First-principles data

[PET-OMat-S (machine-learned potential)] AlGa3SeTe2S3 (Cm, #8): formation energy = -0.57 eV/atom
[optB88-vdW] Mo3Nb2N5 (P-6m2, #187) (remark: doubtful: it includes the strain energy of another functional's geometry): formation energy = -0.82 eV/atom